Computed values

cubic rhodium (Fm-3m, No. 225), freestanding nanowire (growth direction [111], diameter 0.43 nm), periodic cell containing 7 atoms by RPBE on rescaled r2SCAN geometries (remark: functionals differ widely on its moments; another spin state competes) → density of states at the Fermi level 3.66 states/(eV atom)
Ce-alloyed polar Pca2₁ ZrO2 with Ce on 12.5% of cation sites, all stresses relaxed to zero, one SQS model Zr28Ce4O64, homogeneous (not domain-wall) switching with polar and spacer layers swapped by HSE06 on r2SCAN+rVV10 geometries → computed energy gap (at the transition state) 4.02 eV
amorphous 1:1:2 indium-gallium-zinc oxide, Zn atom (neighbours O at 1.88, 1.88 and 1.97 Å; nearest metal Zn at 2.84 Å; 2.76 Å from the defect) at an O vacancy (charge +2; the missing O was bonded to 1 In and 3 Zn; nearest metals In at 2.1 Å, Zn at 2.3 Å, Zn at 2.5 Å, Zn at 2.8 Å and Ga at 3.4 Å) by LAK on r2SCAN geometries (remark: such values missed their lab check; a learned potential made the glass) → ⁶⁷Zn quadrupole coupling constant (C_Q) 55.2 MHz, EFG tensor asymmetry 0.17
β-Ga2O3 (C2/m), Sn on Ga's site next to interstitial H, charge 0, at a 6-fold site of Ga, Cs symmetry by RPBE at r2SCAN's lattice → ⟨d(H–Ga)⟩ over 2 Ga neighbors of the defect H 1.700 Å
clean α-MoO3(010) surface, ligand transfer O* + BBr3 → O-BBr2* + Br*, which hands Br to a top Mo atom (originally bonded to 6 O), 1.29 nm² supercell by RPBE//r2SCAN+rVV10 (remark: not checked against measurements; a higher saddle may lie on the way; the saddle covers only part of the step; the slab may be too thin) → energy barrier for the back reaction 0.20 eV
Si–Ge bond-breaking reaction in the etching of SiGe by aqueous HF2⁻ with NH4⁺, modeled by the SiH2(GeH3)-GeH3 cluster, extra explicit H2O: 3, etchant: 1 mol/L, preassociated, mechanism: associative by PBE0-D3(BJ)/SMD//B3LYP-D4 (remark: this method missed its lab check; no saddle was found, so a constrained structure stands in for it; in ωB97M-V/SMD it lies below a neighboring minimum, so is no barrier from that side) → Gibbs free energy of TS2 (Si–Ge bond cleavage) relative to the separated reactants at 25 °C 88.5 kJ/mol
hexagonal tantalum nitride (P-6m2, No. 187), isolated 0.72 nm thick (0001) slab, conduction along [11-20] at 300 K, ordered array of 6.7 oxygen adatoms per nm² on the upper face of 5 atomic layers ending in tantalum on both sides by PBEsol on rescaled r2SCAN geometries (remark: not checked against measurements; a slightly lower magnetic state may exist; for the clean film: functionals differ widely on its moments) → ballistic conductance normalised by that of the bare film for the same transport direction 0.934
2H-MoSe2 (P63/mmc) substitutionally doped with phosphorus to 6.7×10²⁰ cm⁻³ (2.08% of the selenium sites), layered crystal in bulk form, neutral dopant superlattice, r2SCAN+rVV10 cell parameters of the undoped host, SOC excluded by LAK on r2SCAN+rVV10 geometries (remark: the same calculation in HSE06 missed its lab check; the sampled k-points may miss some valleys) → Drude effective mass of the pure host with as many valence-band holes on a homogeneous negative background 0.993 m₀, bare plasma frequency ω_p of the pristine host at equal hole density in a uniform neutralising background 0.967 eV